VW2S6 (Cm) by PBEsol+DMFT → max. long-lived d moment (PM state) 0.308 μB, largest instantaneous d-shell magnetic moment 1.798 μB, mass enhancement m*/m 1.214
tetragonal SrCuO2 by PBEsol+DMFT → max. long-lived d moment (PM state) 0.165 μB, largest instantaneous d-shell magnetic moment 0.748 μB, mass enhancement m*/m 1.595
Hf5WCo4 (P4/mmm) by PBEsol+DMFT → max. long-lived d moment (PM state) 0.537 μB, largest instantaneous d-shell magnetic moment 1.496 μB, mass enhancement m*/m 1.636
BaScRhO6 (P312) by PBEsol+DMFT → max. long-lived d moment (PM state) 0.624 μB, largest instantaneous d-shell magnetic moment 1.665 μB
NiV2S4 (C2/m), on the lattice of NiAl2S4 by PBEsol+DMFT → max. long-lived d moment (PM state) 0.750 μB, largest instantaneous d-shell magnetic moment 1.909 μB, mass enhancement m*/m 1.864
Al3NiS6 (R-3) by PBEsol+DMFT → max. long-lived d moment (PM state) 0.589 μB, largest instantaneous d-shell magnetic moment 1.205 μB, mass enhancement m*/m 1.672
TiCu2Al4 (R-3m), on the lattice of TiPt2Al4 by PBEsol+DMFT → max. long-lived d moment (PM state) 0.250 μB, largest instantaneous d-shell magnetic moment 1.723 μB, mass enhancement m*/m 1.162
FePtAuCu (I-4m2) by PBEsol+DMFT → max. long-lived d moment (PM state) 2.770 μB, largest instantaneous d-shell magnetic moment 2.904 μB
NbCr2Se5S (Cm), -0.5% uniaxial strain along [010] by PBEsol+DMFT → max. long-lived d moment (PM state) 2.765 μB, largest instantaneous d-shell magnetic moment 3.106 μB
RhCo2Pt2 (C2/m) by PBEsol+DMFT → max. long-lived d moment (PM state) 1.264 μB, largest instantaneous d-shell magnetic moment 1.809 μB, mass enhancement m*/m 2.535
Rh4Zn3P (I4/mmm) by PBEsol+DMFT → max. long-lived d moment (PM state) 0.000 μB, largest instantaneous d-shell magnetic moment 1.110 μB, mass enhancement m*/m 1.099
TiRhCu2 (I4/mmm), -3% uniaxial strain along [100] by PBEsol+DMFT → max. long-lived d moment (PM state) 0.089 μB, largest instantaneous d-shell magnetic moment 1.601 μB, mass enhancement m*/m 1.104
Cs2NaTiCl6 (Fm-3m), at 1.5 GPa by PBEsol+DMFT → max. long-lived d moment (PM state) 0.991 μB, largest instantaneous d-shell magnetic moment 1.382 μB
BaFe2As4O14 (C2/c), on the lattice of BaFe2P4O14 by PBEsol+DMFT → max. long-lived d moment (PM state) 4.713 μB, largest instantaneous d-shell magnetic moment 4.740 μB
VO2 (Fmm2) by PBEsol+DMFT → max. long-lived d moment (PM state) 0.462 μB, largest instantaneous d-shell magnetic moment 1.595 μB, mass enhancement m*/m 1.675
ScMnRuGe2 (I-4m2) by PBEsol+DMFT → max. long-lived d moment (PM state) 2.784 μB, largest instantaneous d-shell magnetic moment 3.107 μB
Pd, -0.75% biaxial strain in the (111) plane by PBEsol+DMFT → max. long-lived d moment (PM state) 0.131 μB, largest instantaneous d-shell magnetic moment 0.734 μB, mass enhancement m*/m 1.281
Mg2RuAl (P63/mmc) by PBEsol+DMFT → max. long-lived d moment (PM state) 0.073 μB, largest instantaneous d-shell magnetic moment 1.296 μB, mass enhancement m*/m 1.084
Hf4ZrRh (P4/mmm) by PBEsol+DMFT → max. long-lived d moment (PM state) 0.068 μB, largest instantaneous d-shell magnetic moment 1.224 μB, mass enhancement m*/m 1.012
FePd6Au (P4/mmm), on the lattice of FePd6Ni by PBEsol+DMFT → max. long-lived d moment (PM state) 3.003 μB, largest instantaneous d-shell magnetic moment 3.117 μB
MnPd2Al (P4/mmm) by PBEsol+DMFT (remark: not the ground state) → max. long-lived d moment (PM state) 3.808 μB, largest instantaneous d-shell magnetic moment 3.905 μB
TiTaS2Te2 (P3m1), on the lattice of ZrTaS2Te2 by PBEsol+DMFT → max. long-lived d moment (PM state) 0.125 μB, largest instantaneous d-shell magnetic moment 1.495 μB, mass enhancement m*/m 1.046
μ-Nb6Co7 (R-3m), -2% uniaxial strain along [0001] by PBEsol+DMFT → max. long-lived d moment (PM state) 0.459 μB, largest instantaneous d-shell magnetic moment 1.750 μB, mass enhancement m*/m 1.336
ZrVS3Se (Pm), +1.5% uniaxial strain along [010], other dimensions held by PBEsol+DMFT → max. long-lived d moment (PM state) 1.061 μB, largest instantaneous d-shell magnetic moment 1.954 μB, mass enhancement m*/m 1.945
Ti2VIr2CoAl2 (P-4m2), P-4m2 order with 33% unlike pairs by PBEsol+DMFT → max. long-lived d moment (PM state) 2.081 μB, largest instantaneous d-shell magnetic moment 2.608 μB
Cd2CrAl3O8 (R-3m) by PBEsol+DMFT → max. long-lived d moment (PM state) 2.968 μB, largest instantaneous d-shell magnetic moment 3.098 μB
Rh2Ni12CuAg (Cmmm) by PBEsol+DMFT → max. long-lived d moment (PM state) 0.347 μB, largest instantaneous d-shell magnetic moment 1.218 μB, mass enhancement m*/m 2.126
Ca3VN3 (Cmcm) by PBEsol+DMFT → max. long-lived d moment (PM state) 0.049 μB, largest instantaneous d-shell magnetic moment 1.516 μB
Ti2FeIr2PdZn2 (P-4m2) by PBEsol+DMFT → max. long-lived d moment (PM state) 0.155 μB, largest instantaneous d-shell magnetic moment 1.723 μB, mass enhancement m*/m 1.138
MnFe3PdNi5 (Pmm2) by PBEsol+DMFT → max. long-lived d moment (PM state) 3.095 μB, largest instantaneous d-shell magnetic moment 3.368 μB
FePd2Ga (P4/mmm) by PBEsol+DMFT → max. long-lived d moment (PM state) 2.722 μB, largest instantaneous d-shell magnetic moment 2.843 μB
MoCr2AlC2 (P63/mmc) by PBEsol+DMFT → max. long-lived d moment (PM state) 0.815 μB, largest instantaneous d-shell magnetic moment 2.106 μB, mass enhancement m*/m 1.762